Calculated properties

Ag2BaSe2SiTe2 [C2], As_Se, 1 out of 8 by DFT (r2SCAN) → lattice constant a 10.23 Å, unit-cell parameter b 8.541 Å, c 7.214 Å, average nearest-neighbor distance at the doped site 2.318 Å, relative variation of the volume per atom 0.215 %
AgBiOSe [P4/nmm] by hybrid DFT (HSE06) → lattice constant a 3.994 Å, c 9.512 Å, ρ_calc 9.014 g/cc, nearest-neighbor distance averaged over all atoms 2.555 Å, shortest interatomic contact 2.338 Å
CoNi3Cu2Al6 [Amm2] by DFT (r2SCAN) → lattice constant a 2.861 Å, unit-cell parameter b 5.841 Å, c 17.25 Å
In3Sb3Sc10 [P-62m], Mn_Sc (next to 3 In, 3 Sb and 2 Sc), 1 out of 20 by DFT (PBEsol) → lattice constant a 8.324 Å, c 5.919 Å, average nearest-neighbor distance at the 8-coordinate dopant site 2.888 Å, relative variation of the volume per atom -1.645 %
HfPt9Sc2 [P4/mmm] by DFT (r2SCAN) → lattice constant a 3.995 Å, c 11.93 Å
AuV6 [R-3] by DFT (r2SCAN) → lattice constant a 11.22 Å, c 2.657 Å, ρ_calc 8.645 g/cc, nearest-neighbor distance averaged over all atoms 2.505 Å, shortest interatomic contact 2.479 Å
Y2Te3 [Fddd], Sc substituting for Y (site 1 of 2), 1 in 16 by DFT (r2SCAN) → lattice constant a 8.753 Å, unit-cell parameter b 12.32 Å, c 26.07 Å, average nearest-neighbor distance at the 6-coordinate dopant site 2.975 Å, relative variation of the volume per atom -0.787 %
CGe6Si7 [R3], B_Si (site 3 of 3), 1 out of 14 by DFT (r2SCAN) → lattice constant a 9.913 Å, c 9.235 Å, average nearest-neighbor distance at the 4-coordinate dopant site 2.105 Å, relative variation of the volume per atom -2.711 %